Within GW (G0W0 from r2SCAN), C₁₆H₁₇O₂N (P2₁, No. 4) is found to have a calculated E_g of 6.17 eV.

Within DD-r2SCANH with spin-orbit coupling, ZnBe₄Se₅ (C2, No. 5) is found to have a calculated E_g of 3.91 eV.

CaMg₂Mn₂(CN₂)₅ (P1̄, No. 2) was studied in DFT-HSE06, where its calculated E_g equals 4.07 eV.

BeGa₂₃Nb₅PO₄₈ (Cm, No. 8) was studied in r2SCANh, where its calculated E_g equals 1.26 eV.